{"compound": "Al2AsGa2Sb3", "space_group": "P3m1", "method": "PBE", "remark": "doubtful: it includes the strain energy of another functional's geometry", "enthalpy of mixing ΔH_mix from the P3m1 end members GaAlSb2 and GaAlAs2 [meV per atom]": 17.80}